* Mg2SnTiO6 (P4mm, tetragonal): SevenNet-l3i5 (machine-learned potential) formation energy from the elements -2.24 eV/atom
* Al2TaNbS8 (C2, monoclinic): r2SCAN effective mass of electrons 0.80 m_e
* BaMg2P2 (P-3m1, trigonal): MACE-MPA-0 (machine-learned potential) bulk modulus 59 GPa
* Sr2GaBiO6 (Fm-3m, cubic): HSE06 theoretical Eg^dir 0.844 eV
* AuSbSSe (R3m, rhombohedral): MACE-MPA-0 (machine-learned potential) (remark: without LO-TO splitting) highest optical phonon frequency at Γ 346 cm^-1
* wurtzite copper monochloride (P6_3mc, hexagonal), +1.6% axial strain in the [1-100] direction: r2SCANh theoretical Eg^dir 1.858 eV; vs observed: unstrained CuCl (F-43m): band gap 3.3 eV (approximate)
* fluorite-type PtAl2 (Fm-3m), +2% biaxial strain in the (001) plane, other dimensions held: PBE frequency of the lowest Γ-point optical mode (negative values denote imaginary frequencies) 207.7 cm^-1
* CdAl (R-3m, rhombohedral): LDA density of states within about 0.2 eV of the Fermi energy 0.352 states/eV per atom, isotropic shear modulus μ (Hill approximation) 16.03 GPa, modulus of elasticity (Hill average) 44.75 GPa, total-energy difference E − E_Fd-3m -103.9 meV atom⁻¹, ν (Hill average) 0.396, longitudinal acoustic velocity (polycrystalline average) 3.865 km/s
* In5PAs2Sb2 (R3m, rhombohedral): PET-OMat-S (machine-learned potential) elastic stiffness coefficient c44 19.38 GPa, ν (Hill average) 0.289, calculated Vickers hardness (empirical relation) 3.199 GPa, longitudinal acoustic velocity (polycrystalline average) 3.692 km/s, transverse sound velocity vt of the polycrystalline aggregate 2.012 km/s, Debye temperature derived from elastic moduli 211.2 K
* RbKMnF4 (I4mm, tetragonal), under biaxial strain of +3% in the (100) plane: PBE total magnetic moment per atom 0.71 μ_B/atom
* half-Heusler NiZnSb: PBEsol volume per atom 16.8 Å³/atom
* InGaAl2As2Sb2 (C2, monoclinic): PBE volume per atom 28.2 Å³/atom
* Ge2Sb2S5 (P-3m1, trigonal): PBE (remark: doubtful: it includes the strain energy of another functional's geometry) formation energy from the elements -0.22 eV/atom
* SrCo2B2O6 (I-42m): r2SCAN maximum spin magnetic moment on a single atom 2.660 μB
* Ag3Sb (P-6m2, hexagonal): PBE+D3(BJ) density of states within about 0.2 eV of the Fermi energy 0.338 states/eV per atom, mean magnitude of the group velocity on the Fermi surface 9.970 10⁵ m/s
* NbTi2Si6 (C222, orthorhombic), -0.75% axial strain in the [010] direction: PBEsol theoretical band gap Eg 0.00 eV